DFT results

formula; space group; case; functional; remark; result
YWN3(010) surface; No. 12; 7.1 Å thick film; vdW-DF-cx; -; electron affinity (EA) 3.83 eV
CaTl2HgF6; No. 1; neutral V_Tl (6-fold site), 30 atoms per supercell; r2SCAN+rVV10; -; "total magnetization of the cell 1 Bohr magnetons; maximum site-projected spin moment 0.359 Bohr magnetons"
SnSi4C3Ge2; No. 156; -; rev-vdW-DF2; -; density of electronic states g(E) within roughly 0.4 eV on either side of the Fermi level 0.147 states/eV per atom
Au4Ag3Al; No. 123; neutral V_Au (13-fold site), 32 atoms per supercell; DFT-PBEsol; -; density of electronic states g(E) within roughly 0.4 eV on either side of the Fermi level 0.283 states/eV per atom
ScTeSe; Cmcm; (010) surface, 21.7 Å film; SOGGA; -; workfunction 6.07 eV
pyrite-type PbO2; Pa-3; Se substituting for O, 1 in 16; hybrid DFT (HSE06); doubtful: it includes the strain energy of another functional's geometry; substitution energy E_sub 3.33 eV
Nb2Mo8CuPtAl4; No. 8; -; r2SCAN+D3(BJ); -; "density of electronic states g(E) within roughly 0.4 eV on either side of the Fermi level 0.543 states/eV per atom; mixing enthalpy with respect to Pm NbMo4CuAl2 and Pm NbMo4PtAl2 -10.01 meV atom⁻¹"
HfZrNi3; Cmc21; -; r2SCAN+rVV10; -; calculated E_gap 0.00 eV